Simulation summary

Si3N4 on the polar planes of GaN, N atom (bonded to 3 Si at 1.66 to 1.85 Å; 1.7 Å from the defect's centre; 3.6 Å into the amorphous Si3N4 from the interface at the N face (000-1) of GaN) at a Si dangling bond (backed by three N) (charge +1; 4.9 Å into the amorphous Si3N4 from the interface at the N face (000-1) of GaN) in a stack by HSE06 (remark: one small model of the interface) → q_N (IAO, ground state) -1.08 e